Simulation summary

CsWBr6 (cesium hexabromotungstate(V)) [R3m, #160] was studied in r2SCAN+U+rVV10, where its bulk modulus equals 11 GPa.

C24H30B2N2O2 [P-1, #2] was studied in r2SCAN+rVV10, where its bulk modulus equals 12 GPa.

Within r2SCAN meta-GGA, Mn2FeIr9 [P4/mmm, #123] is found to have a bulk modulus of 292 GPa.

Within r2SCAN meta-GGA, Pd5Au2Ga [I4/mmm] is found to have a bulk modulus of 172 GPa.

LaFe2Al9 [P6/mmm, #191] was studied in r2SCAN meta-GGA, where its bulk modulus equals 93 GPa.

Within r2SCAN meta-GGA, CaTaRu2 [P4/mmm, #123] is found to have a bulk modulus of 138 GPa.

Pd4Au3Al [I4/mmm, #139] was studied in r2SCAN meta-GGA, where its bulk modulus equals 170 GPa.

BaZn2(AsO4)2 [P21/c, #14] was studied in r2SCAN meta-GGA, where its bulk modulus equals 55 GPa.

Within r2SCAN meta-GGA, Zr4Ru [I4/m, #87] is found to have a bulk modulus of 113 GPa.

Within r2SCAN meta-GGA, Ti5FeNi4 [P4/mmm, #123] is found to have a bulk modulus of 150 GPa.

V5Fe4P4 [I4/m, #87] was studied in r2SCAN meta-GGA, where its bulk modulus equals 193 GPa.

Within r2SCAN meta-GGA, TiRu4Ga3 [I4/mmm, #139] is found to have a bulk modulus of 230 GPa.

Within r2SCAN+rVV10, RbYSe4 [P4/nbm] is found to have a bulk modulus of 40 GPa.

Within r2SCAN meta-GGA, Ca2Cu3 [Cmce, #64] is found to have a bulk modulus of 57 GPa.

Within r2SCAN meta-GGA, Rh2Sb [Pnma] is found to have a bulk modulus of 182 GPa.

Within r2SCAN meta-GGA, Ta3GaSi [Cmmm, #65] is found to have a bulk modulus of 212 GPa.

Within r2SCAN meta-GGA, Ca2CuAu3Ga4 [P-4m2] is found to have a bulk modulus of 84 GPa.

Within r2SCAN meta-GGA, Sc5Pd4Pt [P4/mmm, #123] is found to have a bulk modulus of 127 GPa.

Within r2SCAN+U, CaYMn2O6 [Pmn21] is found to have a bulk modulus of 187 GPa.

barite-type barium beryllium fluoride was studied in r2SCAN meta-GGA, where its bulk modulus equals 61 GPa.

Sr4Au [Pm-3m, #221] was studied in r2SCAN meta-GGA, where its bulk modulus equals 19 GPa.

YNi4ZnGa2 [R-3m, #166] was studied in r2SCAN meta-GGA, where its bulk modulus equals 128 GPa.

Ag2HgI4 (silver mercuric iodide) [P-42m, #111] was studied in r2SCAN+rVV10, where its bulk modulus equals 20 GPa.

Fe2NiAl [F-43m] was studied in r2SCAN meta-GGA, where its bulk modulus equals 181 GPa.